SrCaRu2O6 (I-42m, tetragonal)
functional: PBE
E_f: -1.77 eV atom⁻¹

ordered Mg0.5Hg0.5O (P3m1, trigonal)
functional: PBE
E_f: -1.33 eV atom⁻¹

Cu4Cd4AsP3 (P-43m, cubic)
functional: PBEsol
remark: doubtful: it includes the strain energy of another functional's geometry
E_f: 0.11 eV atom⁻¹

ZrNbSiGe (Pmm2)
functional: PBEsol
E_f: -0.49 eV atom⁻¹

ThAu2 (P6/mmm, hexagonal)
functional: PBEsol
E_f: -0.74 eV atom⁻¹

AlBNAs (R3m, rhombohedral)
functional: PBEsol
E_f: -0.61 eV atom⁻¹

Ni3Cu3Sn2 (Pm, monoclinic)
functional: r2SCAN
E_f: -0.05 eV atom⁻¹

Zr3PtS8 (R-3m, rhombohedral)
functional: PET-MAD-S 1.6 (machine-learned potential)
E_f: -1.41 eV atom⁻¹

Rb2HCl (P4/mbm, tetragonal)
functional: PBE
E_f: -0.99 eV atom⁻¹

ordered Sc2Se1.5Te1.5, two-dimensional crystal
functional: r2SCAN
E_f: -1.63 eV atom⁻¹

Ba2YMn4O8 (Cmmm, orthorhombic)
functional: PBE+U
E_f: -2.54 eV atom⁻¹

MoWAl2N4 (P3m1, trigonal)
functional: PBEsol
E_f: -0.74 eV atom⁻¹